Task: estimate the r2SCAN+U result for CrSnO(BO3) (space group Pnma).
Answer: distance to the next valence band of its spin 0.42 eV

Task: estimate the r2SCAN+U result for BaCo2O14P4 (space group P-1, triclinic).
Answer: distance to the next valence band of its spin 0.00 eV

Task: estimate the r2SCAN+U result for NaGdCoWO6 (space group P21).
Answer: distance to the next valence band of its spin 0.00 eV

Q: What does r2SCAN+rVV10 give for Cl2Cs2I4Np (space group C2/m, monoclinic)?
A: The distance to the next valence band of its spin is 0.04 eV.